Q: What does rev-vdW-DF2 give for the band of the O-H stretch of weakly hydrogen-bonded OH bonded to Si (the higher in wavenumber of 2 such; 2 modes per cell) at the reacting site before the step O-SiMe3* + Si2Cl6 → O-Si(SiCl3)Cl2* + SiMe3Cl (earlier: SiMe3(NMe2) binds at O-H and loses NMe2 as HNMe2; SiCl3 = trichlorosilyl) on OH-terminated α-cristobalite SiO2(101) with 4.9 single Si-OH groups per nm² (cell area 1.6 nm²)?
A: The avg. bond length (stretching bonds) is 0.977 Å.